Calculated properties

PtOTe [P3m1] by LDA (VWN) -> density of states within about 0.2 eV of the Fermi level 0.103 states/eV per atom
Na2TaNbO6 [Fm-3m], -1% uniaxial strain along [110] by MACE-MPA-0 (machine-learned potential) -> energy relative to the unstrained cell 0.868 meV/atom, uniaxial stress, positive in tension -2.168 GPa
Cd<sub>3</sub>HgSe<sub>2</sub>Te<sub>2</sub> [Pmm2] by MACE-MPA-0 (machine-learned potential) -> volume 33.6 Å³/atom
α-quartz SiO<sub>2</sub>, +0.5% biaxial strain in the (0001) plane by DFT (PBEsol) (remark: doubtful) -> hole mass (harmonic mean over directions) 3.280 m_e
ErNi4Ag [F-43m], -1% biaxial strain in the (001) plane by r2SCAN meta-GGA (remark: doubtful) -> density of states within about 0.2 eV of the Fermi level 0.772 states/eV per atom, spin polarisation near the Fermi level -57.46 %, energy relative to the unstrained cell 2.282 meV/atom
CaSrTi<sub>2</sub>O<sub>6</sub> [P4/mmm] by GLLB-SC -> mean electron mass 0.74 m_e
PtLiSi [F-43m] by DFT (PBEsol) -> computed band gap 0.00 eV
LiBaBi [P-62m] by DFT (PBEsol) -> hole mass (harmonic mean over directions) 0.145 m_e